First-principles data

formula, case, functional, remark, ΔH(298 K) relative to separated reactants [kJ mol⁻¹]
reactant complex of the gas-phase oxidative addition MoCp2 + SiH2Cl2 → MoH(SiHCl2)Cp2, triplet spin state, ωB97M-V//ωB97X-D3(BJ), not checked against measurements, -14.9
reactant-side complex along the gas-phase reaction path from MoOF4 + B(OH)(OSiH3)2 to MoO(OB(OSiH3)2)F3 + HF, singlet; second reactant: a molecular model of boron's hydroxyl; surface modeled: silica, PW6B95-D3(BJ)//ωB97X-D3(BJ), not checked against measurements, -57.8